Task: estimate the r2SCAN+U result for Cs2KCoF6 (Immm).
Answer: largest spin moment within a sphere 3.16 μB

Task: estimate the r2SCAN result for Ba4RhO6 (I4/mmm).
Answer: plasma frequency 1.98 eV, rms Fermi velocity 3.30 ×10⁵ m/s, resistivity times mean free path 46.0 ×10⁻¹⁶ Ω m², lowest plasma frequency 0.04 eV, highest plasma frequency 2.42 eV and resistivity times mean free path along best axis 30.7 ×10⁻¹⁶ Ω m²

Task: estimate the r2SCAN result for AgO2Rh (P6_3/mmc).
Answer: bulk modulus 164 GPa

Q: What does r2SCAN give for B7Co4Nb3 (Cmcm)?
A: The elastic constant (C44) is 192 GPa, the elastic constant (C55) is 205 GPa and the elastic constant (C66) is 209 GPa.